DFT results

| formula | case | functional | remark | result |
|---|---|---|---|---|
| a-GaZnO (Ga:Zn = 5:1) | O atom (neighbours Ga at 1.77 Å (which has 4 O), Zn at 1.86 Å (4 O), Ga at 1.88 Å (4 O)), non-defective cell, melt-quench realization 2, spectrum broadened by 1 eV, photon energies calibrated using the experimental ZnO peak | LAK with a full core hole on r²SCAN geometries | not checked against measurements; a learned potential made the glass | peak cross-section of the O K-edge absorption (1st of 3 peaks) 1.20 Mb; peak cross-section of the O K-edge absorption (2nd of 3 peaks) 1.02 Mb; peak cross-section of the O K-edge absorption (3rd of 3 peaks) 0.39 Mb |
| a-InGaO (In:Ga = 1:5) | mean spectrum of 8 random O atoms, non-defective cell, melt-quench realization 6, spectrum broadened by 1 eV, photon energies calibrated using the experimental ZnO peak | LAK with a full core hole on r²SCAN geometries | not checked against measurements; a learned potential made the glass | peak cross-section of the O K-edge absorption (the only peak) 1.10 Mb |
| a-InGaZnO4 (cooling rate 3 K/ps) | O atom (neighbours Ga at 1.85 Å (which has 4 O), In at 2.02 Å (5 O), In at 2.13 Å (5 O)), non-defective cell, melt-quench realization 8, spectrum broadened by 1 eV, photon energies calibrated using the experimental ZnO peak | r²SCAN with half a core hole | not checked against measurements; a learned potential made the glass | peak cross-section of the O K-edge absorption (1st of 2 peaks) 1.02 Mb; peak cross-section of the O K-edge absorption (2nd of 2 peaks) 0.99 Mb |
| amorphous Ga-Zn oxide (Ga:Zn = 1:5) | O atom (neighbours Zn at 1.98 Å (which has 4 O), Zn at 2.00 Å (4 O), Zn at 2.03 Å (4 O), Zn at 2.04 Å (4 O)), defect-free, quenched sample 4, 1 eV broadening, energy scale calibrated to ZnO's measured peak | r²SCAN with a full core hole | not checked against measurements; a learned potential made the glass | peak cross-section of the O K-edge absorption (1st of 4 peaks) 1.34 Mb; peak cross-section of the O K-edge absorption (2nd of 4 peaks) 0.90 Mb; peak cross-section of the O K-edge absorption (3rd of 4 peaks) 0.42 Mb; peak cross-section of the O K-edge absorption (4th of 4 peaks) 0.41 Mb |
| a-GaZnO (Ga:Zn = 1:1) | O atom (neighbours Ga at 1.81 Å (which has 4 O), Ga at 1.83 Å (4 O), Zn at 2.04 Å (4 O); 2.28 Å from the defect) at an O vacancy (charge +2; the missing O was bonded to 1 Ga and 3 Zn; nearest metals Zn at 2.0 Å, Zn at 2.3 Å, Zn at 2.5 Å, Ga at 3.2 Å and Ga at 3.2 Å), spectral broadening 1 eV, measured ZnO peak used as the energy calibration standard | LAK with a full core hole on r²SCAN geometries | not checked against measurements; a learned potential made the glass; includes a lasting rearrangement of the glass | peak cross-section of the O K-edge absorption (1st of 5 peaks) 0.85 Mb; peak cross-section of the O K-edge absorption (2nd of 5 peaks) 0.88 Mb; peak cross-section of the O K-edge absorption (3rd of 5 peaks) 0.70 Mb; peak cross-section of the O K-edge absorption (4th of 5 peaks) 0.69 Mb; peak cross-section of the O K-edge absorption (5th of 5 peaks) 0.41 Mb |
| non-crystalline In–Ga–Zn oxide with [In]:[Ga]:[Zn] = 3:2:1 | O atom (neighbours In at 2.13 Å (which has 5 O), In at 2.16 Å (6 O), In at 2.21 Å (6 O), In at 2.35 Å (5 O)), non-defective cell, melt-quench realization 4, spectrum broadened by 1 eV, photon energies calibrated using the experimental ZnO peak | LAK with a full core hole on r²SCAN geometries | not checked against measurements; a learned potential made the glass | peak cross-section of the O K-edge absorption (1st of 4 peaks) 1.15 Mb; peak cross-section of the O K-edge absorption (2nd of 4 peaks) 0.70 Mb; peak cross-section of the O K-edge absorption (3rd of 4 peaks) 0.68 Mb; peak cross-section of the O K-edge absorption (4th of 4 peaks) 0.36 Mb |
| amorphous In-Ga-Zn oxide (In:Ga:Zn = 2:3:1) | O atom (neighbours Ga at 1.83 Å (which has 4 O), Ga at 1.84 Å (4 O), Zn at 2.06 Å (4 O)), defect-free, quenched sample 1, 1 eV broadening, energy scale calibrated to ZnO's measured peak | r²SCAN with half a core hole | not checked against measurements; a learned potential made the glass | peak cross-section of the O K-edge absorption (1st of 2 peaks) 1.18 Mb; peak cross-section of the O K-edge absorption (2nd of 2 peaks) 1.50 Mb |
| non-crystalline In–Ga–Zn oxide with [In]:[Ga]:[Zn] = 2:1:3 | O atom (of a hydroxyl; neighbours In at 2.15 Å (which has 6 O), In at 2.17 Å (5 O), In at 2.40 Å (6 O); H at 0.994 Å; 0.99 Å from the defect) at interstitial H (charge +1; as a hydroxyl; nearest metals In at 2.6 Å, Ga at 2.6 Å, In at 2.7 Å, In at 3.1 Å and In at 3.2 Å), spectral broadening 1 eV, measured ZnO peak used as the energy calibration standard | r²SCAN with a full core hole | not checked against measurements; a learned potential made the glass; includes a lasting rearrangement of the glass | peak cross-section of the O K-edge absorption (1st of 2 peaks) 0.70 Mb; peak cross-section of the O K-edge absorption (2nd of 2 peaks) 1.32 Mb |
| amorphous Ga2O3 | O atom (neighbours Ga at 1.78 Å (which has 4 O), Ga at 1.83 Å (5 O)), defect-free, quenched sample 7, 1 eV broadening, energy scale calibrated to ZnO's measured peak | r²SCAN with a full core hole | not checked against measurements; a learned potential made the glass | peak cross-section of the O K-edge absorption (1st of 3 peaks) 1.17 Mb; peak cross-section of the O K-edge absorption (2nd of 3 peaks) 0.89 Mb; peak cross-section of the O K-edge absorption (3rd of 3 peaks) 0.61 Mb |
| a-InGaO (In:Ga = 2:1) | O atom (of a hydroxyl; neighbours In at 2.20 Å (which has 6 O), In at 2.20 Å (7 O), In at 2.48 Å (6 O); H at 0.989 Å; 0.99 Å from the defect) at interstitial H (charge +1; as a hydroxyl; nearest metals In at 2.5 Å, In at 2.6 Å, Ga at 2.6 Å, In at 3.0 Å and In at 3.3 Å), spectral broadening 1 eV, measured ZnO peak used as the energy calibration standard | r²SCAN with half a core hole | not checked against measurements; a learned potential made the glass | peak cross-section of the O K-edge absorption (1st of 2 peaks) 0.91 Mb; peak cross-section of the O K-edge absorption (2nd of 2 peaks) 1.43 Mb |
| amorphous In-Zn oxide (In:Zn = 1:2) | O atom (neighbours Zn at 1.98 Å (which has 4 O), Zn at 2.03 Å (4 O), In at 2.20 Å (5 O), In at 2.24 Å (6 O)), defect-free, quenched sample 6, 1 eV broadening, energy scale calibrated to ZnO's measured peak | r²SCAN with half a core hole | not checked against measurements; a learned potential made the glass | peak cross-section of the O K-edge absorption (1st of 4 peaks) 1.18 Mb; peak cross-section of the O K-edge absorption (2nd of 4 peaks) 0.98 Mb; peak cross-section of the O K-edge absorption (3rd of 4 peaks) 0.67 Mb; peak cross-section of the O K-edge absorption (4th of 4 peaks) 0.43 Mb |
| a-InZnO (In:Zn = 1:3) | O atom (neighbours Zn at 1.92 Å (which has 4 O), Zn at 1.98 Å (4 O), In at 2.05 Å (6 O), In at 2.10 Å (5 O)), non-defective cell, melt-quench realization 5, spectrum broadened by 1 eV, photon energies calibrated using the experimental ZnO peak | LAK with a full core hole on r²SCAN geometries | not checked against measurements; a learned potential made the glass | peak cross-section of the O K-edge absorption (1st of 3 peaks) 0.89 Mb; peak cross-section of the O K-edge absorption (2nd of 3 peaks) 0.77 Mb; peak cross-section of the O K-edge absorption (3rd of 3 peaks) 0.39 Mb |
| a-InGaO (In:Ga = 1:2) | O atom (of a hydroxyl; neighbours Ga at 1.95 Å (which has 5 O), Ga at 2.06 Å (5 O), In at 2.39 Å (6 O); H at 0.973 Å; 0.97 Å from the defect) at interstitial H (charge +1; as a hydroxyl; nearest metals Ga at 2.3 Å, Ga at 2.4 Å, In at 2.8 Å, Ga at 3.0 Å and Ga at 3.0 Å), spectral broadening 1 eV, measured ZnO peak used as the energy calibration standard | r²SCAN with a full core hole | not checked against measurements; a learned potential made the glass | peak cross-section of the O K-edge absorption (1st of 2 peaks) 1.57 Mb; peak cross-section of the O K-edge absorption (2nd of 2 peaks) 0.77 Mb |
| non-crystalline In–Ga–Zn oxide with [In]:[Ga]:[Zn] = 5:1:6 | O atom (neighbours Ga at 1.85 Å (which has 4 O), Zn at 2.10 Å (4 O), Zn at 2.11 Å (4 O), In at 2.48 Å (6 O); 1.64 Å from the defect) at an O vacancy (charge +2; the missing O was bonded to 1 In, 1 Ga and 2 Zn; nearest metals Zn at 1.9 Å, Zn at 2.2 Å, Ga at 2.4 Å, In at 2.6 Å and Zn at 3.1 Å), spectral broadening 1 eV, measured ZnO peak used as the energy calibration standard | r²SCAN with half a core hole | not checked against measurements; a learned potential made the glass | peak cross-section of the O K-edge absorption (1st of 3 peaks) 0.96 Mb; peak cross-section of the O K-edge absorption (2nd of 3 peaks) 1.06 Mb; peak cross-section of the O K-edge absorption (3rd of 3 peaks) 0.85 Mb |
| non-crystalline In–Ga–Zn oxide with [In]:[Ga]:[Zn] = 1:3:6 | O atom (of a hydroxyl; neighbours Zn at 1.96 Å (which has 4 O), Zn at 2.00 Å (4 O), Zn at 2.21 Å (4 O); H at 0.979 Å; 0.98 Å from the defect) at interstitial H (charge +1; as a hydroxyl; nearest metals Zn at 2.4 Å, Zn at 2.4 Å, Zn at 2.6 Å, Ga at 2.8 Å and Zn at 2.8 Å), spectral broadening 1 eV, measured ZnO peak used as the energy calibration standard | r²SCAN with half a core hole | not checked against measurements; a learned potential made the glass; includes a lasting rearrangement of the glass | peak cross-section of the O K-edge absorption (1st of 2 peaks) 1.36 Mb; peak cross-section of the O K-edge absorption (2nd of 2 peaks) 1.27 Mb |
| amorphous In-Ga-Zn oxide (In:Ga:Zn = 3:1:2) | O atom (neighbours Ga at 1.87 Å (which has 4 O), Zn at 1.97 Å (4 O), In at 2.13 Å (5 O)), defect-free, quenched sample 5, 1 eV broadening, energy scale calibrated to ZnO's measured peak | r²SCAN with half a core hole | not checked against measurements; a learned potential made the glass | peak cross-section of the O K-edge absorption (1st of 3 peaks) 1.03 Mb; peak cross-section of the O K-edge absorption (2nd of 3 peaks) 1.05 Mb; peak cross-section of the O K-edge absorption (3rd of 3 peaks) 0.49 Mb |
| amorphous In2O3 | O atom (neighbours In at 2.08 Å (which has 5 O), In at 2.12 Å (3 O), In at 2.15 Å (6 O); 2.79 Å from the defect) at an O vacancy (charge 0; the missing O was bonded to 3 In; nearest metals In at 1.8 Å, In at 2.0 Å, In at 2.6 Å, In at 3.5 Å and In at 3.8 Å), spectral broadening 1 eV, measured ZnO peak used as the energy calibration standard | LAK with a full core hole on r²SCAN geometries | not checked against measurements; a learned potential made the glass; the structure isn't a minimum in HSE06 | peak cross-section of the O K-edge absorption (1st of 2 peaks) 0.79 Mb; peak cross-section of the O K-edge absorption (2nd of 2 peaks) 0.69 Mb |
| a-GaZnO (Ga:Zn = 1:2) | O atom (neighbours Ga at 1.87 Å (which has 4 O), Zn at 2.01 Å (4 O), Zn at 2.06 Å (4 O), Zn at 2.12 Å (5 O)), non-defective cell, melt-quench realization 4, spectrum broadened by 1 eV, photon energies calibrated using the experimental ZnO peak | LAK with a full core hole on r²SCAN geometries | not checked against measurements; a learned potential made the glass | peak cross-section of the O K-edge absorption (1st of 3 peaks) 1.27 Mb; peak cross-section of the O K-edge absorption (2nd of 3 peaks) 0.55 Mb; peak cross-section of the O K-edge absorption (3rd of 3 peaks) 0.53 Mb |
| a-InGaO (In:Ga = 3:1) | O atom (neighbours Ga at 1.93 Å (which has 6 O), Ga at 1.94 Å (5 O), In at 2.04 Å (5 O)), non-defective cell, melt-quench realization 5, spectrum broadened by 1 eV, photon energies calibrated using the experimental ZnO peak | r²SCAN with a full core hole | not checked against measurements; a learned potential made the glass | peak cross-section of the O K-edge absorption (1st of 2 peaks) 1.25 Mb; peak cross-section of the O K-edge absorption (2nd of 2 peaks) 0.73 Mb |
| amorphous In-Ga-Zn oxide (In:Ga:Zn = 2:1:1) | O atom (neighbours Ga at 1.88 Å (which has 4 O), Zn at 1.96 Å (4 O), In at 2.09 Å (4 O)), defect-free, quenched sample 5, 1 eV broadening, energy scale calibrated to ZnO's measured peak | r²SCAN with half a core hole | not checked against measurements; a learned potential made the glass | peak cross-section of the O K-edge absorption (1st of 3 peaks) 0.67 Mb; peak cross-section of the O K-edge absorption (2nd of 3 peaks) 1.12 Mb; peak cross-section of the O K-edge absorption (3rd of 3 peaks) 0.95 Mb |
| non-crystalline In–Ga–Zn oxide with [In]:[Ga]:[Zn] = 1:3:2 | O atom (neighbours Ga at 1.85 Å (which has 4 O), Zn at 1.93 Å (4 O), In at 2.12 Å (4 O); 2.63 Å from the defect) at an O vacancy (charge +2; the missing O was bonded to 2 Ga; nearest metals Ga at 1.6 Å, Ga at 2.7 Å, Zn at 2.8 Å, Ga at 3.1 Å and In at 3.5 Å), spectral broadening 1 eV, measured ZnO peak used as the energy calibration standard | r²SCAN with a full core hole | not checked against measurements; a learned potential made the glass; includes a lasting rearrangement of the glass | peak cross-section of the O K-edge absorption (1st of 3 peaks) 1.05 Mb; peak cross-section of the O K-edge absorption (2nd of 3 peaks) 0.78 Mb; peak cross-section of the O K-edge absorption (3rd of 3 peaks) 0.47 Mb |
| non-crystalline In–Ga–Zn oxide with [In]:[Ga]:[Zn] = 1:1:4 | O atom (neighbours Zn at 1.92 Å (which has 4 O), In at 2.10 Å (4 O), In at 2.14 Å (5 O), Zn at 2.27 Å (5 O)), non-defective cell, melt-quench realization 5, spectrum broadened by 1 eV, photon energies calibrated using the experimental ZnO peak | r²SCAN with half a core hole | not checked against measurements; a learned potential made the glass | peak cross-section of the O K-edge absorption (1st of 4 peaks) 0.94 Mb; peak cross-section of the O K-edge absorption (2nd of 4 peaks) 1.23 Mb; peak cross-section of the O K-edge absorption (3rd of 4 peaks) 0.57 Mb; peak cross-section of the O K-edge absorption (4th of 4 peaks) 0.59 Mb |
| a-GaZnO (Ga:Zn = 2:1) | O atom (neighbours Ga at 1.85 Å (which has 4 O), Ga at 1.86 Å (4 O), Zn at 1.99 Å (4 O)), non-defective cell, melt-quench realization 8, spectrum broadened by 1 eV, photon energies calibrated using the experimental ZnO peak | r²SCAN with a full core hole | not checked against measurements; a learned potential made the glass | peak cross-section of the O K-edge absorption (1st of 3 peaks) 1.23 Mb; peak cross-section of the O K-edge absorption (2nd of 3 peaks) 0.56 Mb; peak cross-section of the O K-edge absorption (3rd of 3 peaks) 0.62 Mb |
| non-crystalline In–Ga–Zn oxide with [In]:[Ga]:[Zn] = 1:2:1 | O atom (of a hydroxyl; neighbours Ga at 1.88 Å (which has 4 O), In at 2.21 Å (6 O); H at 1.000 Å; 1.0 Å from the defect) at interstitial H (charge +1; as a hydroxyl; nearest metals Ga at 2.3 Å, In at 2.6 Å, Ga at 2.8 Å, Ga at 2.8 Å and Ga at 2.9 Å), spectral broadening 1 eV, measured ZnO peak used as the energy calibration standard | LAK with a full core hole on r²SCAN geometries | not checked against measurements; a learned potential made the glass | peak cross-section of the O K-edge absorption (1st of 3 peaks) 0.91 Mb; peak cross-section of the O K-edge absorption (2nd of 3 peaks) 1.26 Mb; peak cross-section of the O K-edge absorption (3rd of 3 peaks) 1.31 Mb |